| Crystal | Symmetry | Case | Functional | Remark | Fermi-contact hyperfine coupling a for silicon-29 [MHz] | Anisotropic part b of the silicon-29 hyperfine interaction (where A∥ = a + 2b) [MHz] |
|---|---|---|---|---|---|---|
| 4H-SiC | P6₃mc | C interstitial adjacent to a substitutional Ti impurity at the Si site, 4H polytype, charge +1, spin 1/2, on the quasi-cubic site of Si, about Cs symmetry, nucleus: Si with 4 C at 1.86 to 1.93 Å, 4.54 Å from the atom with the most spin | PBEsol on HSE06 geometries | this charge is never the stable one; the isotropic part lacks core polarization | -36.4 | -3.95 |